Simulation summary

Task: estimate the r2SCAN meta-GGA result for a neutral Hf<sub>Cu</sub> center in HfTiNi<sub>2</sub>Cu<sub>2</sub>Ga<sub>2</sub> (P-4m2, #115) (relative to the pure elements, supercell of 32 atoms).
Answer: energy of formation 1.6 eV

Q: What does DFT (PBEsol) give for a neutral Mg<sub>Au</sub> center (4-fold site) in Sr<sub>2</sub>MgAu<sub>3</sub>Al<sub>4</sub> (P-4m2, #115) (cell size N<sub>atoms</sub> = 30)?
A: The electronic density of states near the Fermi level (within about 0.4 eV) is 0.493 states/eV per atom.

Q: What does SOGGA give for a film, in (100) orientation, of CoAu<sub>2</sub>Zn<sub>5</sub> (about 8 Å thick, orientation given in the ordered crystal's axes, with silver in place of the outermost gold)?
A: The electronic density of states near the Fermi level (within about 0.2 eV) is 0.373 states/eV per atom, the spin polarization around the Fermi energy is -27.14 % and the largest local spin magnetic moment μ<sub>spin</sub> is 0.590 Bohr magnetons.

Q: What does r2SCAN+SOC give for a neutral V<sub>Sn</sub> center (4-fold site) in Ca<sub>2</sub>Pt<sub>4</sub>ZnSn<sub>3</sub> (P-4m2, #115) (cell size N<sub>atoms</sub> = 30)?
A: The electronic density of states near the Fermi level (within about 0.4 eV) is 0.469 states/eV per atom.

Q: What does r2SCAN+rVV10 give for NbRh (Pmma, #51)?
A: The electronic density of states near the Fermi level (within about 0.4 eV) is 0.845 states/eV per atom.

Task: estimate the HSE06 hybrid DFT result for the AuAl(0001) surface (P6<sub>3</sub>/mcm, #193) (9.5 Å slab) (remark: doubtful: it includes the strain energy of another functional's geometry).
Answer: surface energy per unit area 1.0 J m⁻²

Q: What does HISS give for the (100) surface of Cs2PbCl2Br2 (I4/mmm) (11.2 Å film)?
A: The calculated VBM–CBM gap is 4.3 eV.

Task: estimate the HISS result for Cs2BaSn2S4 (C2/m).
Answer: calculated VBM–CBM gap 1.5 eV

Q: What does r2SCAN+SOC give for a neutral W monovacancy in NbWTe4 (P-3m1, #164) (48-atom cell) (remark: doubtful: the cells may differ in a second way, such as a distortion that only some of them made, so their differences needn't come from the stated change)?
A: The electronic density of states near the Fermi level (within about 0.4 eV) is 0.569 states/eV per atom.

Task: estimate the MACE-MPA-0 (machine-learned potential) result for TeSO<sub>4</sub> (Ima2, #46).
Answer: min. optical phonon freq. at Γ (imag. as negative) 42.99 1/cm

Q: What does N12 give for a film, in (001) orientation, of CaPd<sub>2</sub>Sn (~11 Å thick, indexed on the ordered crystal's axes)?
A: The calculated VBM–CBM gap is 0.0 eV.

Task: estimate the evGW0@r2SCAN result for V substituting for Ti in CsNaTiO3 (Cmcm) (1 in 8).
Answer: calculated largest gap near E<sub>F</sub> 3.729 eV and calculated electronic gap between occupied and empty levels 3.729 eV

Task: estimate the SCAN+rVV10 result for Cu substituting for Pd in Pd2P (Fm-3m) (1 in 16) (remark: doubtful: it includes the strain energy of another functional's geometry).
Answer: substitutional energy 0.6 eV

Task: estimate the r2SCAN+rVV10 result for Nb substituting for V in WTiV2O8 (Cmmm) (1 in 4).
Answer: electronic density of states near the Fermi level (within about 0.4 eV) 0.291 states/eV per atom, spin polarization around the Fermi energy 76.62 %, total spin moment per cell 7.982 Bohr magnetons and largest local spin magnetic moment μ<sub>spin</sub> 1.787 Bohr magnetons

Q: What does r2SCAN meta-GGA give for a neutral Mn<sub>i</sub> center in MnCr<sub>2</sub>S<sub>4</sub> (P-1, #2) (relative to the pure elements, supercell of 28 atoms) (remark: doubtful: it includes the strain energy of another functional's geometry)?
A: The energy of formation is 1.0 eV.

Task: estimate the r2SCAN meta-GGA result for a neutral Ca<sub>i</sub> center in Ca<sub>4</sub>RhAg<sub>3</sub> (R-3m, #166) (relative to the pure elements, supercell of 32 atoms) (remark: doubtful).
Answer: energy of formation 2.4 eV